First-principles data

Compound	Symmetry	Case	Theory	Result
Sn5SiGe6	P31m	(0001)-plane biaxial strain: +2%	PET-OMat-S (machine-learned potential)	elastic strain energy 8.051 meV atom⁻¹; average in-plane stress (tensile positive) 2.128 GPa
Bi3Te2Se	P3m1	uniaxial strain ∥ [1-100]: -1.5%	PBE+D3(BJ)	elastic strain energy 1.209 meV atom⁻¹; uniaxial tensile stress (negative in compression) -0.764 GPa
tungsten(IV) telluride	-	sheet, -0.8% in-plane uniaxial strain perpendicular to the shortest lattice vector	GGA-PBE	elastic strain energy 0.646 meV atom⁻¹; uniaxial stress (tension positive) -0.701 N/m
Co2PtNiSi4	Pm	under +2.25% shear between [100] and [010]	MACE-MPA-0 (machine-learned potential)	elastic strain energy 2.176 meV atom⁻¹; shearing stress 2.440 GPa
CdPb3Te4	Pm-3m	+2.4% biaxial strain in the (001) plane, other dimensions held	GFN1-xTB (tight binding)	elastic strain energy 25.11 meV atom⁻¹; average in-plane stress (tensile positive) 5.176 GPa
ordered Mg0.25Zn0.75O	P-4m2	uniaxial strain ∥ [110]: +3%	rigid-ion Morse (force field)	elastic strain energy 1.539 meV atom⁻¹; uniaxial tensile stress (negative in compression) 1.524 GPa
GaAlO3	Cm	(001)-plane biaxial strain: +1.5%	GGA-PBEsol	elastic strain energy 4.648 meV atom⁻¹; average in-plane stress (tensile positive) 5.258 GPa
MgCd3Zn4O8	P3m1	(0001)-plane biaxial strain: +0.75%	GGA-PBE	elastic strain energy 0.653 meV atom⁻¹; average in-plane stress (tensile positive) 1.117 GPa